At the DFT (r2SCAN) level, tetragonal BaPt4In6 (I-42m) shows an enthalpy of formation of -0.68 eV per atom. At the DFT-PBEsol level, trigonal ordered AlP0.75As0.25 (P3m1) shows an enthalpy of formation of -0.53 eV per atom. At the WC level, monoclinic Li10CuAgO8 (C2/m) shows an enthalpy of formation of -1.52 eV per atom. At the DFT-PBEsol level, monoclinic AgInSeSO8 (Cm) shows an enthalpy of formation of -1.05 eV per atom. At the LAK level, monoclinic Pb4AsI5 (C2/m) (remark: doubtful: it includes the strain energy of another functional's geometry) shows an enthalpy of formation of -0.77 eV per atom. According to DFT-PBEsol, CeNiB4 (I4/mmm) has an enthalpy of formation of -0.60 eV per atom. At the DFT (r2SCAN) level, triclinic ordered CdAs1.75P0.25 (P1) shows an enthalpy of formation of -0.14 eV per atom. At the hybrid DFT (HSE06) level, tetragonal PtAgCu2 (I4/mmm) (remark: doubtful: it includes the strain energy of another functional's geometry) shows an enthalpy of formation of -0.09 eV per atom.